HSE06 predicts that an O vacancy with added 2 F near the interface of SiO2 on Si0.75Ge0.25(001) strained to Si (depth in a-SiO2 = 5.6 Å, relative to interface 1) (remark: one site in one model; its depth differs with its charge; not checked against measurements) has a binding energy (positive if bound) relative to 2 separate atoms of interstitial F 5.3 Å into the amorphous SiO2 (Fermi level at the VBM of Si0.75Ge0.25) of 5.61 eV, a binding energy (positive if bound) relative to 2 separate atoms of interstitial F 5.3 Å into the amorphous SiO2 (Fermi level at mid-gap of Si0.75Ge0.25) of 4.70 eV and a binding energy (positive if bound) relative to 2 separate atoms of interstitial F 5.3 Å into the amorphous SiO2 (Fermi level at the CBM of Si0.75Ge0.25) of 3.78 eV.